Simulation summary

compound  space group  system  theory  result
TiZn7  No. 225  -  vdW-DF2  density of electronic states g(E) within roughly 0.4 eV on either side of the Fermi level 0.575 states/eV per atom
Sc5HfN6  No. 12  -1.5% [100] uniaxial strain  r²SCAN  volume 11.3 A^3/atom